First-principles data

At the GAM level, Bi replacing Sr (BiSr) (8-fold site) in Ge1 O4 Sr2 (space group P21/c) (substituted fraction x = 1/8) shows a net spin magnetization integrated over the cell of 1 μB.
At the PBEsol level, a neutral Sn vacancy in ZrSn2O6 (space group P-31m) (27-atom cell) shows a net spin magnetization integrated over the cell of 3.998 μB and a highest spin moment of any atom of 0.371 μB.
According to LDA, Bi substituting for Se in InGa3Te3Se (space group P3m1) (1 in 4) (remark: doubtful) has a net spin magnetization integrated over the cell of 0.001 μB and a highest spin moment of any atom of 0.000 μB.
At the rVV10 level, Sb replacing Se (SbSe) (site 2 of 5) in ordered Ga0.5Al0.5Te0.375Se0.625 (space group P3m1) (substituted fraction x = 1/20) (remark: doubtful: the moment doesn't fit the electron count, so bands are partly filled on this k-mesh) shows a net spin magnetization integrated over the cell of 0.778 μB and a highest spin moment of any atom of 0.104 μB.
At the r2SCAN+D3(BJ) level, Si replacing Al (SiAl) (site 2 of 3) in Al3 Ga2 In2 N7 (space group R3m) (with 16.7% silicon) (remark: doubtful) shows a net spin magnetization integrated over the cell of 0.388 μB and a highest spin moment of any atom of 0.049 μB.
According to r2SCAN, Zn replacing Ga (ZnGa) in Al5 As2 Ga1 Sb4 (space group P3m1) (substituted fraction x = 1/4) (remark: doubtful: the moment doesn't fit the electron count, so bands are partly filled on this k-mesh) has a net spin magnetization integrated over the cell of 0.556 μB and a highest spin moment of any atom of 0.051 μB.
At the PBEsol level, a neutral Ca vacancy in Ca2NbN3 (space group Cmc21) (36-atom cell) shows a net spin magnetization integrated over the cell of 2 μB and a highest spin moment of any atom of 0.248 μB.
At the LDA level, Ge substituting for P in KPO2H2 (space group C2/c) (1 in 4) shows a net spin magnetization integrated over the cell of 1 μB and a highest spin moment of any atom of 0.240 μB.
At the r2SCAN+rVV10 level, a neutral F interstitial in TiV2MoO10 (space group P4) (28-atom cell) shows a net spin magnetization integrated over the cell of 1 μB and a highest spin moment of any atom of 0.331 μB.
According to LDA, I replacing S (IS) (site 7 of 8) in S8 Sn3 Ti1 (space group P3m1) (substituted fraction x = 1/24) (remark: doubtful) has a net spin magnetization integrated over the cell of 0.192 μB and a highest spin moment of any atom of 0.013 μB.
At the TASK level, a neutral P vacancy defect (VP) (site 2 of 3) in Al5 Ga1 P6 (space group P-4m2) (48-atom simulation cell) (remark: doubtful) shows a net spin magnetization integrated over the cell of 1.032 μB.
According to vdW-DF2, a neutral Ba vacancy defect (VBa) in Ba1 Mg2 S3 (space group Immm) (30-atom simulation cell) (remark: doubtful: the moment doesn't fit the electron count, so bands are partly filled on this k-mesh) has a net spin magnetization integrated over the cell of 1.179 μB and a highest spin moment of any atom of 0.102 μB.
At the r2SCAN level, Co replacing Pt (CoPt) (site 3 of 5) in Pd3 Pt12 Ru1 (space group P4/mmm) (substituted fraction x = 1/24) (remark: doubtful) shows a net spin magnetization integrated over the cell of 5.014 μB.
At the PBEsol level, a neutral Br vacancy defect (VBr) in a sheet of Br2 Pt1 Se2 (20-atom simulation cell) shows a net spin magnetization integrated over the cell of 1 μB and a highest spin moment of any atom of 0.327 μB.
According to PBEsol, Ti substituting for Ni in NiTa2O6 (space group P42/mnm) (1 in 4) (remark: doubtful: the moment doesn't fit the electron count, so bands are partly filled on this k-mesh) has a net spin magnetization integrated over the cell of 4.856 μB and a highest spin moment of any atom of 1.346 μB.
At the r2SCAN+rVV10 level, a neutral Li vacancy defect (VLi) in Li1 O6 Sr3 Ta1 (space group R-3c) (44-atom simulation cell) shows a net spin magnetization integrated over the cell of 1 μB and a highest spin moment of any atom of 0.119 μB.